Computed values

Q: What does GGA-PBEsol give for a (010) film of PdNiGeSi (about 12 Å thick (on the ordered crystal's own axes))?
A: The average DOS within approximately ±0.2 eV of the Fermi level is 0.535 states/eV per atom.